dissociation of adsorbed CHCHCHCCCHO into adsorbed CCHCHCCCHO and H on Ir(211) | harmonic transition-state theory on RPBE//rev-vdW-DF2 | log10 k_fwd (s⁻¹) at 200 °C: 5.8 | log10 k_fwd (s⁻¹) at 300 °C: 7.2 | log10 k_fwd (s⁻¹) at 400 °C: 8.1 | log₁₀(k_−1/s⁻¹), reverse step, per site with θ = 1 for each reacting adsorbate, T = 300 °C: 6.7
elementary step H₂* + Br* → HBr* + H* on Al₃Sc(111) with mixed Al/Sc termination | optB88-vdW//rev-vdW-DF2 (remark: not checked against measurements) | reaction energy relative to isolated adsorbed species, without coadsorbate interactions: 1.33 eV
isolated W⁰–Bi⁰ atom pair, lowest electronic state found, head-on collision, by centre-of-mass energy | scalar-relativistic MP2 (remark: not checked against measurements) | closest-approach distance at 300 eV: 1.040 angstrom
HfCl₄ adsorbed on Si(110)-(1×1)-H with monolayer H termination of the top Si atoms, coverage 0.80 per nm², intact | RPA@PBEsol//r²SCAN+rVV10 (remark: not checked against measurements) | binding energy to the surface (negative if bound): -0.31 eV